DFT results

Compound  System  Method  Remark  Result
fluorinated silica glass (SiOF) at 7 at.% F (simulated as Si36F8O68)  reaction Si-F + H2O → Si-OH + HF of one molecule with one Si-F bond, at one 1.58 Å bond picked for a low transition state, with the attacked Si bonded to 1 F and 3 O, and the leaving F to 1 Si, in the product  r²SCAN+rVV10  the glass is a bond-switching model  Si–O distance (attacked atom to the molecule's O) 1.61 Å
4H-SiC  V_{Si}-Cl_{C} pair, 4H polytype, charge +1, spin 1, on the hexagonal site of Si and the quasi-cubic site of C, about Cs symmetry, nucleus: Si with 4 C at 1.83 to 1.91 Å, 3.18 Å from the atom with the most spin, mean of 2 alike  r²SCAN on HSE06 geometries  the isotropic part lacks core polarization  ²⁹Si isotropic hf coupling (Axx + Ayy + Azz)/3 9.58 MHz; axial spin-dipolar term b of the ²⁹Si A-tensor (A∥ = a_iso + 2b) -0.22 MHz